{"compound": "Ba2GaTaO6", "space_group": "P4/mmm", "system": "+1.2% (100) biaxial strain", "method": "PBEsol", "strain energy per atom [meV/atom]": 3.552, "half-trace of the in-plane stress tensor (compression negative) [GPa]": 3.514}
{"compound": "B5N4P", "space_group": "R3m", "system": "-1.5% (0001) biaxial strain", "method": "PET-MAD-S 1.6 (machine-learned potential)", "strain energy per atom [meV/atom]": 6.651, "half-trace of the in-plane stress tensor (compression negative) [GPa]": -10.55}
{"compound": "rutile TiO2", "space_group": "P42/mnm", "system": "+1.5% (001) biaxial strain", "method": "Buckingham (force field)", "strain energy per atom [meV/atom]": 6.225, "half-trace of the in-plane stress tensor (compression negative) [GPa]": 6.431}
{"compound": "Ba3NAs", "space_group": "Pm-3m", "system": "under uniaxial strain of +0.5% in the [111] direction", "method": "r2SCAN+D3(BJ)", "strain energy per atom [meV/atom]": 0.132, "axial stress under uniaxial loading (tensile positive) [GPa]": 0.311}
{"compound": "Sr2PbO4", "space_group": "Pbam", "system": "under uniaxial strain of -1.5% in the [100] direction", "method": "PET-OMat-S (machine-learned potential)", "strain energy per atom [meV/atom]": 1.512, "axial stress under uniaxial loading (tensile positive) [GPa]": -2.018}
{"compound": "C", "system": "freestanding sheet, uniaxial strain εyy = +1%, y in-plane and ⊥ shortest lattice vector", "method": "non-SCC DFTB+LJ (tight binding)", "remark": "doubtful: the k-mesh, or the interpolation on it, may be too coarse", "strain energy per atom [meV/atom]": 2.683, "σ2D (uniaxial, tensile positive) [N/m]": 3.580}
{"compound": "AuCl", "system": "sheet, -0.5% biaxial strain in its plane", "method": "PBE+D3", "strain energy per atom [meV/atom]": 0.290, "average in-plane stress (tensile positive) [N/m]": -0.088}
{"compound": "AgCuS", "space_group": "Pnma", "system": "under uniaxial strain of +0.5% in the [010] direction", "method": "PET-OMAD-S+D3(BJ) (machine-learned potential)", "remark": "doubtful: it relaxed to a cell whose proportions differ from the given one's by over 8%", "strain energy per atom [meV/atom]": 0.147, "axial stress under uniaxial loading (tensile positive) [GPa]": 0.618}
{"compound": "InSn", "space_group": "P63/mmc", "system": "+0.5% (11-20) biaxial strain", "method": "PBE+D3(BJ)", "strain energy per atom [meV/atom]": 0.151, "half-trace of the in-plane stress tensor (compression negative) [GPa]": 0.175}
{"compound": "Hf2Si2PI", "space_group": "P4mm", "system": "under uniaxial strain of +1% in the [001] direction", "method": "PBEsol", "strain energy per atom [meV/atom]": 0.348, "axial stress under uniaxial loading (tensile positive) [GPa]": 0.652}
{"compound": "TiVO4", "space_group": "Pc", "system": "under biaxial strain of +2.25% in the (001) plane, other dimensions fixed", "method": "PET-OMat-S (machine-learned potential)", "strain energy per atom [meV/atom]": 12.15, "half-trace of the in-plane stress tensor (compression negative) [GPa]": 7.480}
{"compound": "Sb2Se2Te", "space_group": "R3m", "system": "+1% (0001) biaxial strain", "method": "PET-OMat-S+D3(BJ) (machine-learned potential)", "strain energy per atom [meV/atom]": 1.067, "half-trace of the in-plane stress tensor (compression negative) [GPa]": 0.577}
{"compound": "HgIn", "space_group": "R-3m", "system": "-2.25% biaxial strain in the (0001) plane, other dimensions held", "method": "PET-OMAD-S (machine-learned potential)", "strain energy per atom [meV/atom]": 7.574, "half-trace of the in-plane stress tensor (compression negative) [GPa]": -2.210}
{"compound": "WMo3Se8", "space_group": "P-6m2", "system": "under +3% shear between [0001] and [11-20]", "method": "PET-MAD-S 1.6+D3(BJ) (machine-learned potential)", "strain energy per atom [meV/atom]": 0.630, "τ_shear [GPa]": 0.346}
{"compound": "Al3FeCo2Ni2", "space_group": "I4mm", "system": "under uniaxial strain of -0.8% in the [100] direction", "method": "EAM (force field)", "strain energy per atom [meV/atom]": 0.327, "axial stress under uniaxial loading (tensile positive) [GPa]": -1.045}
{"compound": "SrTiO3", "space_group": "P4mm", "system": "under biaxial strain of +1.6% in the (001) plane, other dimensions fixed", "method": "rigid-ion Morse (force field)", "remark": "doubtful", "strain energy per atom [meV/atom]": 6.946, "half-trace of the in-plane stress tensor (compression negative) [GPa]": 5.510}